{"compound": "HfTi3CN2", "space_group": "Imm2", "method": "r2SCAN", "ρ(300 K) [μΩ·cm]": 53.4}
{"compound": "YHf2", "space_group": "R-3m", "method": "PBEsol", "ρ(300 K) [μΩ·cm]": 66.9}
{"compound": "Y3GaN", "space_group": "Pm-3m", "system": "uniaxial strain ∥ [001]: +0.8%", "method": "PBEsol", "ρ(300 K) [μΩ·cm]": 25.5}
{"compound": "Nb2PtNi", "space_group": "P4/mmm", "method": "PBEsol", "ρ(300 K) [μΩ·cm]": 10.9}
{"compound": "HfZr2TiN2", "space_group": "Amm2", "method": "PBEsol", "ρ(300 K) [μΩ·cm]": 30.6}
{"compound": "WIr3", "space_group": "Pm-3m", "method": "r2SCAN", "ρ(300 K) [μΩ·cm]": 19.5}
{"compound": "Sc2HfO", "space_group": "P6_3/mmc", "method": "PBEsol", "ρ(300 K) [μΩ·cm]": 57.1}
{"compound": "Zr4InSnN2", "space_group": "P-6m2", "method": "r2SCAN", "ρ(300 K) [μΩ·cm]": 30.6}